C$_{2}$H$_{4}$* dissociation to 2 CH$_{2}$* on Rh(100) by harmonic transition-state theory on RPBE//rev-vdW-DF2 -> base-10 logarithm of the forward reaction rate constant in s⁻¹ at 200 °C -0.3, base-10 logarithm of the forward reaction rate constant in s⁻¹ at 300 °C 1.9, base-10 logarithm of the forward reaction rate constant in s⁻¹ at 400 °C 3.5, log10 of the reverse rate constant in s⁻¹ at 300 °C, per site at unit coverages 4.2, log10 γ at 300 °C, γ = reaction probability per gas-surface collision -8.7
the reaction BH2OC(CH3)(CHC(CH3)(O))* → BHOC(CH3)(CHC(CH3)(O))* + H* on Ru(10-15) by harmonic transition-state theory on rev-vdW-DF2 (remark: this method missed its lab check on barriers; a lower, chelated state may have been missed) -> base-10 logarithm of the forward reaction rate constant in s⁻¹ at 200 °C 12.9, base-10 logarithm of the forward reaction rate constant in s⁻¹ at 300 °C 13.0, base-10 logarithm of the forward reaction rate constant in s⁻¹ at 400 °C 13.1
reaction Ir(hfac)(CO)2* → Ir(CO)2* + hfac* on Ir(211) precovered with 2.2 B per nm², 1.82 nm² cell, hfac: hexafluoroacetylacetonate by harmonic transition-state theory on rev-vdW-DF2 (remark: this method missed its lab check on clean surfaces' barriers; DFT didn't follow the whole path; may be too fast, as any rise to the separated fragments isn't counted) -> base-10 logarithm of the forward reaction rate constant in s⁻¹ at 200 °C 4.6, base-10 logarithm of the forward reaction rate constant in s⁻¹ at 300 °C 6.1, base-10 logarithm of the forward reaction rate constant in s⁻¹ at 400 °C 7.1, log10 γ at 300 °C, γ = reaction probability per gas-surface collision 0.0
the reaction Cu(acac)2* → Cu(acac)* + acac* on Al/Cu-terminated θ-CuAl2(101), acac: acetylacetonate by harmonic transition-state theory on r2SCAN+rVV10//rev-vdW-DF2 (remark: the same calculation in rev-vdW-DF2 missed its lab check on barriers; it probably has a faster way to split; no saddle was found on the path; further bonds break past the saddle) -> base-10 logarithm of the forward reaction rate constant in s⁻¹ at 200 °C 13.0, base-10 logarithm of the forward reaction rate constant in s⁻¹ at 300 °C 13.1, base-10 logarithm of the forward reaction rate constant in s⁻¹ at 400 °C 13.1, log10 of the reverse rate constant in s⁻¹ at 300 °C, per site at unit coverages 8.7, log10 γ at 300 °C, γ = reaction probability per gas-surface collision 0.0
dissociation of adsorbed CH$_{2}$CHCC into adsorbed CHCHCC and H on Si/Ti-terminated C54 TiSi$_{2}$(131) (a < b < c setting) by harmonic transition-state theory on rev-vdW-DF2 (remark: this method missed its lab check on barriers) -> base-10 logarithm of the forward reaction rate constant in s⁻¹ at 200 °C 7.3, base-10 logarithm of the forward reaction rate constant in s⁻¹ at 300 °C 8.2, base-10 logarithm of the forward reaction rate constant in s⁻¹ at 400 °C 8.8, log10 of the reverse rate constant in s⁻¹ at 300 °C, per site at unit coverages 9.3
SiH$_{3}$Cl(a) → SiH$_{2}$Cl(a) + H(a) on Si-terminated t-MoSi$_{2}$(112) predosed to a coverage of 8.1 Cl atoms/nm², supercell area of 1.24 nm² by harmonic transition-state theory on rev-vdW-DF2 (remark: this method missed its lab check on clean surfaces' barriers; the surface itself rearranges; the layer has a lower arrangement that the search missed; the layer rearranges into a higher form than its reference, and a lower one may exist; may include a further rebuilding of the surface) -> base-10 logarithm of the forward reaction rate constant in s⁻¹ at 200 °C -5.8, base-10 logarithm of the forward reaction rate constant in s⁻¹ at 300 °C -2.7, base-10 logarithm of the forward reaction rate constant in s⁻¹ at 400 °C -0.4
reaction Ni(CH$_{2}$CHCH$_{2}$)$_{2}$* → Ni(CH$_{2}$CHCH$_{2}$)(CH$_{2}$CHCH)* + H* on Ni/Si-terminated NiSi(111) precovered with 2.6 H per nm², supercell area of 1.16 nm² by harmonic transition-state theory on optB88-vdW//rev-vdW-DF2 (remark: the same calculation in rev-vdW-DF2 missed its lab check on clean surfaces' barriers; the layer rearranges into a higher form than its reference, and a lower one may exist; may be too fast, as any rise to the separated fragments isn't counted) -> base-10 logarithm of the forward reaction rate constant in s⁻¹ at 200 °C 3.5, base-10 logarithm of the forward reaction rate constant in s⁻¹ at 300 °C 5.1, base-10 logarithm of the forward reaction rate constant in s⁻¹ at 400 °C 6.2, log10 of the reactive sticking coefficient at 300 °C, neglecting site blocking by the layer 0.0
the reaction SiBrCl* → SiCl* + Br* on Si-terminated Mo5Si3(110) by harmonic transition-state theory on r2SCAN+rVV10//rev-vdW-DF2 (remark: the same calculation in rev-vdW-DF2 missed its lab check on barriers) -> base-10 logarithm of the forward reaction rate constant in s⁻¹ at 200 °C 5.9, base-10 logarithm of the forward reaction rate constant in s⁻¹ at 300 °C 7.1, base-10 logarithm of the forward reaction rate constant in s⁻¹ at 400 °C 7.9, log10 of the reverse rate constant in s⁻¹ at 300 °C, per site at unit coverages 2.7
the reaction AlH(CH3)2* → AlH(CH3)* + CH3* on Al/Ni-terminated NiAl(110) precovered with 3.2 PF3 per nm², 0.94 nm² cell by harmonic transition-state theory on rev-vdW-DF2 (remark: this method missed its lab check on clean surfaces' barriers) -> base-10 logarithm of the forward reaction rate constant in s⁻¹ at 200 °C 9.1, base-10 logarithm of the forward reaction rate constant in s⁻¹ at 300 °C 9.7, base-10 logarithm of the forward reaction rate constant in s⁻¹ at 400 °C 10.2, log10 of the reverse rate constant in s⁻¹ at 300 °C, per site at unit coverages 8.0, log10 of the reactive sticking coefficient at 300 °C, neglecting site blocking by the layer 0.0
the reaction Sc(acac)3* → Sc(CH3C(O)CHC(CH2)O)(acac)2* + H* on Al/Sc-terminated Al3Sc(111) precovered with 2.5 CH3CH(CH2)CH3 per nm², 2.03 nm² cell, acac: acetylacetonate by harmonic transition-state theory on RPBE//rev-vdW-DF2 (remark: may be too fast, as any rise to the separated fragments isn't counted; the reactant is unbound in this method, so this means little) -> base-10 logarithm of the forward reaction rate constant in s⁻¹ at 200 °C 3.1, base-10 logarithm of the forward reaction rate constant in s⁻¹ at 300 °C 4.8, base-10 logarithm of the forward reaction rate constant in s⁻¹ at 400 °C 6.1
HCOOH(ads) → HCOO(ads) + H(ads) on Mo(110) at a N(CH$_{3}$)$_{2}$ precoverage of 4.5 nm⁻², supercell area of 1.12 nm² by harmonic transition-state theory on r2SCAN+rVV10//rev-vdW-DF2 (remark: the same calculation in rev-vdW-DF2 missed its lab check on clean surfaces' barriers; the layer rearranges into a higher form than its reference, and a lower one may exist; the barrier may be too high, as the path starts above the reactants' lowest state) -> base-10 logarithm of the forward reaction rate constant in s⁻¹ at 200 °C 9.2, base-10 logarithm of the forward reaction rate constant in s⁻¹ at 300 °C 9.9, base-10 logarithm of the forward reaction rate constant in s⁻¹ at 400 °C 10.5
the reaction Al(EtCp)I2* → Al(EtCp)I* + I* on Al/Ir-terminated IrAl(110) by harmonic transition-state theory on optB88-vdW//rev-vdW-DF2 (remark: the same calculation in rev-vdW-DF2 missed its lab check on barriers; an adsorbate's ring lies on the surface, and has nearly left its metal; DFT didn't follow the whole path) -> base-10 logarithm of the forward reaction rate constant in s⁻¹ at 200 °C 11.8, base-10 logarithm of the forward reaction rate constant in s⁻¹ at 300 °C 11.9, base-10 logarithm of the forward reaction rate constant in s⁻¹ at 400 °C 12.0, log10 of the reverse rate constant in s⁻¹ at 300 °C, per site at unit coverages 8.7
elementary step Al(CH$_{3}$)$_{2}$Cl$_{2}$* → Al(CH$_{3}$)$_{2}$Cl* + Cl* on D0₂₃-type ZrAl$_{3}$(110) with Al termination by harmonic transition-state theory on optB88-vdW//rev-vdW-DF2 (remark: the same calculation in rev-vdW-DF2 missed its lab check on barriers) -> base-10 logarithm of the forward reaction rate constant in s⁻¹ at 200 °C 7.3, base-10 logarithm of the forward reaction rate constant in s⁻¹ at 300 °C 8.2, base-10 logarithm of the forward reaction rate constant in s⁻¹ at 400 °C 8.8, log10 of the reverse rate constant in s⁻¹ at 300 °C, per site at unit coverages 6.8
surface reaction CH$_{3}$C(C)O_ads → CH$_{3}$CO_ads + C$_{ads}$ over Pt(111) by harmonic transition-state theory on optB88-vdW//rev-vdW-DF2 (remark: the same calculation in rev-vdW-DF2 missed its lab check on barriers) -> base-10 logarithm of the forward reaction rate constant in s⁻¹ at 200 °C 1.6, base-10 logarithm of the forward reaction rate constant in s⁻¹ at 300 °C 3.5, base-10 logarithm of the forward reaction rate constant in s⁻¹ at 400 °C 4.9, log10 of the reverse rate constant in s⁻¹ at 300 °C, per site at unit coverages 4.6
reaction H2O* + O* → 2 OH* on Al/Cu-terminated η2-CuAl(001) (axes b < c < a) by harmonic transition-state theory on optB88-vdW//rev-vdW-DF2 (remark: the same calculation in rev-vdW-DF2 missed its lab check on barriers) -> log10 k$_{fwd}$ (s⁻¹ per site, unit coverages) at 200 °C 11.3, log10 k$_{fwd}$ (s⁻¹ per site, unit coverages) at 300 °C 11.5, log10 k$_{fwd}$ (s⁻¹ per site, unit coverages) at 400 °C 11.7, log10 of the reverse rate constant in s⁻¹ at 300 °C, per site at unit coverages 4.2
reaction Ni(iPr-dad)2* → Ni(CH3CH(CH3)NCHCHNC(CH3)CH3)(iPr-dad)* + H* on Ni(111), iPr-dad: 1,4-diisopropyl-1,4-diazabutadiene by harmonic transition-state theory on r2SCAN+rVV10//rev-vdW-DF2 (remark: the same calculation in rev-vdW-DF2 missed its lab check on barriers; its magnetic state may differ from rev-vdW-DF2's; the barrier may be far too high, as the path may not begin at the reactant's lowest pose) -> base-10 logarithm of the forward reaction rate constant in s⁻¹ at 200 °C 9.7, base-10 logarithm of the forward reaction rate constant in s⁻¹ at 300 °C 10.5, base-10 logarithm of the forward reaction rate constant in s⁻¹ at 400 °C 11.0, log10 γ at 300 °C, γ = reaction probability per gas-surface collision 0.0
reaction HfCp2Cl2* + SiI3* → HfCp2Cl* + SiClI3* on Si-terminated HfSi(210) (axes b < c < a) by harmonic transition-state theory on rev-vdW-DF2 (remark: this method missed its lab check on barriers; an adsorbate has partly split; only an estimate, as no saddle converged) -> log10 k$_{fwd}$ (s⁻¹ per site, unit coverages) at 200 °C -3.7, log10 k$_{fwd}$ (s⁻¹ per site, unit coverages) at 300 °C -0.8, log10 k$_{fwd}$ (s⁻¹ per site, unit coverages) at 400 °C 1.2
reaction AlH3(N(CH3)3)* → AlH3* + N(CH3)3* on Al/Co-terminated CoAl(110) precovered with 17.6 Co per nm², supercell area of 0.91 nm² by harmonic transition-state theory on rev-vdW-DF2 (remark: this method missed its lab check on clean surfaces' barriers; an adsorbed state may be short-lived; it may split as it lands; the barrier may be far too high, as the path may not begin at the reactant's lowest pose; the path may rise further; only an estimate, as no saddle converged; may be too fast, as any rise to the separated fragments isn't counted; further bonds break past the saddle) -> base-10 logarithm of the forward reaction rate constant in s⁻¹ at 200 °C -21.9, base-10 logarithm of the forward reaction rate constant in s⁻¹ at 300 °C -15.9, base-10 logarithm of the forward reaction rate constant in s⁻¹ at 400 °C -11.7
reaction H2* + Cl* → HCl* + H* on Al-terminated RuAl(100) precovered with 5.6 Cl per nm², supercell area of 1.07 nm² by harmonic transition-state theory on RPBE//rev-vdW-DF2 (remark: the search may have missed a lower arrangement of the layer) -> log10 k$_{fwd}$ (s⁻¹ per site, unit coverages) at 200 °C 0.9, log10 k$_{fwd}$ (s⁻¹ per site, unit coverages) at 300 °C 2.9, log10 k$_{fwd}$ (s⁻¹ per site, unit coverages) at 400 °C 4.3
dissociation of adsorbed Si$_{3}$H$_{8}$ into adsorbed SiH$_{3}$SiHSiH$_{3}$ and adsorbed H on the Si-terminated (011) surface of MnP-type RhSi (b < a < c setting) precovered with 8.8 Cl per nm², supercell area of 1.58 nm² by harmonic transition-state theory on optB88-vdW//rev-vdW-DF2 (remark: the same calculation in rev-vdW-DF2 missed its lab check on clean surfaces' barriers; the barrier may be far too high, as the path may not begin at the reactant's lowest pose; the layer rearranges into a higher form than its reference, and a lower one may exist; the barrier may be too low, as DFT didn't follow the whole path) -> base-10 logarithm of the forward reaction rate constant in s⁻¹ at 200 °C 6.5, base-10 logarithm of the forward reaction rate constant in s⁻¹ at 300 °C 7.5, base-10 logarithm of the forward reaction rate constant in s⁻¹ at 400 °C 8.2, log10 of the reactive sticking coefficient at 300 °C, neglecting site blocking by the layer -6.6
reaction Ni(CH2CHCH2)(Cp)* → Ni(Cp)* + CH2CHCH2* on Si-terminated NiSi2(111) precovered with 5.2 CH3 per nm², supercell area of 1.15 nm² by harmonic transition-state theory on r2SCAN+rVV10//rev-vdW-DF2 (remark: the same calculation in rev-vdW-DF2 missed its lab check on clean surfaces' barriers; DFT didn't follow the whole path; may be too fast, as any rise to the separated fragments isn't counted) -> base-10 logarithm of the forward reaction rate constant in s⁻¹ at 200 °C 6.6, base-10 logarithm of the forward reaction rate constant in s⁻¹ at 300 °C 8.0, base-10 logarithm of the forward reaction rate constant in s⁻¹ at 400 °C 8.9, log10 of the reactive sticking coefficient at 300 °C, neglecting site blocking by the layer -3.7
reaction Ru(CO)2* → Ru(CO)* + CO* on Ru/Si-terminated CsCl-type RuSi(110) precovered with 8.2 SiCl per nm², supercell area of 0.97 nm² by harmonic transition-state theory on r2SCAN+rVV10//rev-vdW-DF2 (remark: the same calculation in rev-vdW-DF2 missed its lab check on clean surfaces' barriers; the surface itself rearranges; the layer rearranges into a higher form than its reference, and a lower one may exist; the layer has a lower arrangement that the search missed; the barrier may be too high, as the path starts above the reactants' lowest state; the search may have missed a lower arrangement of the layer; the layer is metastable; no saddle was found on the path) -> base-10 logarithm of the forward reaction rate constant in s⁻¹ at 200 °C 6.8, base-10 logarithm of the forward reaction rate constant in s⁻¹ at 300 °C 7.9, base-10 logarithm of the forward reaction rate constant in s⁻¹ at 400 °C 8.7
the reaction Si2H6* → SiH3SiH2* + H* on Si-terminated IrSi(011) (axes b < a < c) precovered with 2.5 CH2CHCH2 per nm², 1.57 nm² cell by harmonic transition-state theory on RPBE//rev-vdW-DF2 (remark: it may split as it lands; the saddle has no imaginary mode on a rigid slab; the saddle is mainly another motion than the bond's breaking; the reactant is unbound in this method, so this means little) -> base-10 logarithm of the forward reaction rate constant in s⁻¹ at 200 °C 6.8, base-10 logarithm of the forward reaction rate constant in s⁻¹ at 300 °C 7.6, base-10 logarithm of the forward reaction rate constant in s⁻¹ at 400 °C 8.1
CH$_{2}$CHCC* dissociation to CHCHCC* + H* on the Ti$_{5}$Si$_{3}$(0001) surface exposing both Si and Ti by harmonic transition-state theory on RPBE//rev-vdW-DF2 (remark: the program warned about an electronic state) -> base-10 logarithm of the forward reaction rate constant in s⁻¹ at 200 °C 1.7, base-10 logarithm of the forward reaction rate constant in s⁻¹ at 300 °C 3.6, base-10 logarithm of the forward reaction rate constant in s⁻¹ at 400 °C 5.0, log10 of the reverse rate constant in s⁻¹ at 300 °C, per site at unit coverages -2.2
surface reaction HfH(NH)F_ads → HfHF_ads + NH_ads at the Hf/N-terminated (100) surface of HfN by harmonic transition-state theory on optB88-vdW//rev-vdW-DF2 (remark: the same calculation in rev-vdW-DF2 missed its lab check on barriers) -> base-10 logarithm of the forward reaction rate constant in s⁻¹ at 200 °C -11.5, base-10 logarithm of the forward reaction rate constant in s⁻¹ at 300 °C -7.3, base-10 logarithm of the forward reaction rate constant in s⁻¹ at 400 °C -4.3, log10 of the reverse rate constant in s⁻¹ at 300 °C, per site at unit coverages 7.9